BaSrMo2O8 (Pm); N12; volume per atom: 16.4 Å³/atom
ordered In0.8Ga0.2As (Imm2); PET-OMat-S (machine-learned potential); min. optical phonon freq. at Γ (imag. as negative): 45.68 cm⁻¹
Zr3Ga (Pm-3n); MS2; calculated bandgap: 0.00 eV
Bi1 In1 O2 Sc1 (I4mm); r2SCAN; crystallographic density Dx: 7.267 g/cm³; average nearest-neighbour interatomic distance: 2.345 angstrom; average distance d_avg from Sc to the 4 nearest atoms: 2.052 angstrom; average distance d_avg from In to the 4 nearest atoms: 2.220 angstrom
Co1 Rb1 Se2 (I-4m2); PBEsol; a-axis length: 3.963 angstrom; cell length c: 12.39 angstrom; crystallographic density Dx: 5.161 g/cm³; average nearest-neighbour interatomic distance: 2.545 angstrom
O8 V2 Zn3 (P-1); HSE06; formation enthalpy: -2.02 eV/atom
ordered Al0.5Ga0.5Pt (I4/mmm); r2SCAN; calculated bandgap: 0.00 eV
211 MAX phase Hf2AlC; SOGGA; volume per atom: 16.2 Å³/atom
Ca2 O4 Ti1 (I4/mmm); HSE06; calculated bandgap: 3.47 eV
Nb4 Si4 Ta1 Ti1 (P4/m), -0.5% equibiaxial strain in (001); r2SCAN (remark: without LO-TO splitting); maximum zone-center phonon frequency (no LO-TO splitting): 492 cm⁻¹
Bi1 Cu1 O4 (Cmmm), biaxially strained by +1% in the (001) plane, cell otherwise fixed; HISS (remark: doubtful: it relaxed to a cell whose proportions differ from the given one's by over 8%); density of states within about 0.2 eV of the Fermi energy: 0.156 states/eV per atom; energy relative to the unstrained structure: 2.958 meV atom⁻¹; average in-plane normal stress (+ tensile, − compressive): 4.142 GPa
Se3 Si1 Zn1 (R-3); r2SCAN; crystallographic density Dx: 4.919 g/cm³; average nearest-neighbour interatomic distance: 2.394 angstrom; a-axis length: 6.322 angstrom; cell length c: 19.33 angstrom; average Se-site bond length (3 nearest neighbors): 2.443 angstrom
Mo2Al (I4/mmm); LDA; volume per atom: 14.9 Å³/atom
Sr1 Te3 (P4/mbm); GLLB-SC (remark: doubtful: the cell's symmetry or starting geometry may have kept it from a lower structure); calculated smallest valence-to-conduction band gap at the same k-point: 1.524 eV
Cd1 Ga4 Sb4 Se1 (R3m); MS0; calculated smallest valence-to-conduction band gap at the same k-point: 0.204 eV
O4 Tl3 V1 (Imm2), ε_[100] = +0.75%, uniaxial; r2SCAN; a-axis length: 5.924 angstrom; unit-cell parameter b: 8.211 angstrom; cell length c: 6.481 angstrom; crystallographic density Dx: 7.669 g/cm³; average nearest-neighbour interatomic distance: 2.013 angstrom; shortest V nearest-neighbour distance: 1.706 angstrom
Mg1 Pb1 Sn2 Te4 (P2/m); r2SCAN; formation enthalpy: -0.47 eV/atom
Ge1 P6 Si2 Zn3 (C2); PBEsol; longitudinal acoustic velocity (polycrystalline average): 6.558 km s⁻¹; S-wave velocity of the polycrystalline material: 3.759 km s⁻¹; Debye temperature (elastic): 466.0 K
CsRbAgSb (Ama2); HSE06; formation enthalpy: -0.44 eV/atom
Ta1 Ti2 W3 (P3m1); HSE06; density of states within about 0.2 eV of the Fermi energy: 0.639 states/eV per atom
ordered SiTe0.5S1.5 (C2); PBEsol; volume per atom: 24.8 Å³/atom
Ga2Al2As3Bi (Fmm2); PBEsol; bulk modulus: 62 GPa
Ag4 Sc1 Y1 (Cmmm); HSE06 (remark: doubtful: it includes the strain energy of another functional's geometry); formation enthalpy: -0.32 eV/atom
LiTiRhPb (F-43m), +1% uniaxial strain along [001]; r2SCAN (remark: without LO-TO splitting); maximum zone-center phonon frequency (no LO-TO splitting): 379 cm⁻¹